KAg2VS4 (Ama2) | r2SCAN+rVV10 | net spin moment 0.0 μ_B/atom